LDA run on CrSBr (Pmmn), sheet, 2 layers finished: max. atomic spin moment ms = 3.205 μ_B
PBE+U run on hedenbergite (CaFeSi₂O₆) finished: max. atomic spin moment ms = 3.624 μ_B
RPBE run on SrTiGeO₅ (P2₁/c), neutral Sr vacancy defect (VSr), 32-atom cell finished: max. atomic spin moment ms = 0.602 μ_B
HSE06 run on MnZnS₂, (110) surface slab, about 7 Å thick ({100} on the underlying cubic axes) finished: max. atomic spin moment ms = 4.329 μ_B